DFT results

kyanite (Al2SiO5) (P-1)
functional: DFT-r2SCAN
elastic constant (C24): -7.7 GPa
elastic constant (C25): -1.2 GPa
elastic constant (C26): -3.1 GPa
elastic constant (C34): 0.0 GPa
elastic constant (C35): -19.6 GPa
elastic constant (C36): 0.3 GPa

BaHfF6 (Cmme)
functional: DFT-r2SCAN
elastic constant (C11): 166 GPa
elastic constant (C12): 44.6 GPa
elastic constant (C13): 15.2 GPa
elastic constant (C22): 141 GPa
elastic constant (C23): 88.6 GPa
elastic constant (C33): 83.5 GPa

IrTl$_{2}$K$_{2}$O$_{6}$ (C2/m)
functional: DFT-r2SCAN
elastic constant (C46): 2.8 GPa

YLa$_{14}$Sr (P4/mmm)
functional: DFT-r2SCAN
elastic constant (C11): 47.1 GPa
elastic constant (C12): 1.1 GPa
elastic constant (C13): 17.5 GPa
elastic constant (C33): 36.5 GPa
elastic constant (C44): 22.5 GPa
elastic constant (C66): 7.4 GPa